Computed values

formula & space group & method & density of states within about 0.2 eV of the Fermi level [states/eV per atom] \\
\hline
monoclinic Be$_{3}$Cu & C2/m & PBE & 0.156 \\